Computed values

| formula | space group | theory | result |
|---|---|---|---|
| K2NiF4-type VSr<sub>2</sub>O<sub>4</sub> | - | r2SCAN+U | 11 component of the elastic stiffness tensor in Voigt notation 235 GPa; 12 component of the elastic stiffness tensor in Voigt notation 61.4 GPa; 13 component of the elastic stiffness tensor in Voigt notation 79.7 GPa; 33 component of the elastic stiffness tensor in Voigt notation 251 GPa; 44 component of the elastic stiffness tensor in Voigt notation 61.0 GPa; 66 component of the elastic stiffness tensor in Voigt notation 81.9 GPa |
| ordered Bi<sub>2</sub>Te<sub>1.5</sub>S<sub>1.5</sub> | R3m | r2SCAN+rVV10 | number of electrons in occupied 6s states per Bi atom 2.0; normalized first moment of the occupied Bi 6s projected density of states about the VBM -10.49 eV; number of electrons in occupied 6p states per Bi atom 2.4; number of electrons in occupied 5s states per Te atom 1.9; normalized first moment of the occupied Te 5s projected density of states about the VBM -10.54 eV; number of electrons in occupied 5p states per Te atom 4.3 |
| AgSbTe | C2/m | r2SCAN+rVV10 | B/G 2.19; compressional wave velocity 2.87 km s⁻¹; transverse speed of sound 1.53 km s⁻¹; average sound speed v<sub>avg</sub> 1.71 km s⁻¹; Θ<sub>D</sub> 168 K; glass limit of κ<sub>lat</sub> 0.36 W/(m·K) |
| CuNiZrHf | Amm2 | r2SCAN meta-GGA | free-carrier plasma energy without interband screening 3.25 eV; unscreened plasma energy (minimum over polarisation directions) 2.94 eV; energy of the lowest plasmon mode 15.03 eV; plasmonic figure of merit −ε′/ε″ at 633 nm 0.19; solar absorptance of an opaque sample 41 %; T<sub>lum</sub> (film thickness 10 nm) 27 % |
| Cu<sub>2</sub>Zn<sub>3</sub>As<sub>4</sub>O<sub>16</sub> | P1 | r2SCAN meta-GGA | formation energy per atom -1.2 eV/atom |
| Ga<sub>2</sub>NiY<sub>6</sub> | P-62m | r2SCAN meta-GGA | local magnetic moment on Ni 0.12 μ_B; local magnetic moment on Ga -0.11 μ_B |
| Co<sub>3</sub>CeNa<sub>2</sub>F<sub>12</sub> | R-3m | r2SCAN+U | volume 16 Å^3/atom |
| ordered CaMg<sub>0.5</sub>Zn<sub>1.5</sub> | P6<sub>3</sub>/mmc | r2SCAN meta-GGA | reflectance (λ = 450 nm) 74 %; reflectance (λ = 550 nm) 76 %; reflectance (λ = 633 nm) 81 %; reflectance (λ = 650 nm) 81 % |
| Ga<sub>2</sub>Ba<sub>6</sub>NF | Fm-3m | r2SCAN+rVV10 | number of electrons in occupied 2p states per N atom 4.8; DOS-weighted average of E − E<sub>F</sub> over occupied N 2p states -2.11 eV; number of electrons in occupied 2p states per F atom 5.7; DOS-weighted average of E − E<sub>F</sub> over occupied F 2p states -7.35 eV |
| RuMoP<sub>2</sub> | P6<sub>3</sub>/mmc | r2SCAN meta-GGA | number of electrons in occupied 4d states per Mo atom 5.5; DOS-weighted average of E − E<sub>F</sub> over occupied Mo 4d states -3.31 eV; number of electrons in occupied 4d states per Ru atom 7.4; DOS-weighted average of E − E<sub>F</sub> over occupied Ru 4d states -3.06 eV; number of electrons in occupied 3p states per P atom 3.4; DOS-weighted average of E − E<sub>F</sub> over occupied P 3p states -4.94 eV |
| Y3Mg7Pt4 | C2/m | r2SCAN meta-GGA | L* value 83; CIELAB a* 1; b* (CIELAB color) 9; CIE 1976 a,b chroma 9 |
| Zn<sub>10</sub>Ag<sub>2</sub>Mg | Fmmm | r2SCAN meta-GGA | Bader partial charge averaged over Mg sites 1.58 e; Bader partial charge averaged over Ag sites -0.49 e; Bader partial charge averaged over Zn sites -0.06 e |